Simulation summary

| Formula | Case | Theory | Remark | Result |
|---|---|---|---|---|
| cadmium(II) telluride | Cu(Cd) defect, net spin 1 μB at charge 0 and 0 μB at charge -1 | DD-r2SCAN | such values missed their lab check | Franck–Condon relaxation energy in charge state 0 after a vertical transition from charge state -1 0.11 eV; S (q = 0, from the q = -1 geometry) 11; effective phonon frequency ħΩ for charge state 0 in the 0/-1 configuration coordinate diagram 8 meV; Franck–Condon relaxation energy in charge state -1 after a vertical transition from charge state 0 0.13 eV; S (q = -1, from the q = 0 geometry) 12; effective phonon frequency ħΩ for charge state -1 in the 0/-1 configuration coordinate diagram 9 meV |
| elementary step *Hf(NH2)Br4 → *Hf(HBr)(NH)Br3 on the Hf/N-terminated (100) surface of HfN | - | RPBE//rev-vdW-DF2 | this method puts whole depositions too far uphill | ΔE_r (each adsorbed species calculated separately) 1.67 eV |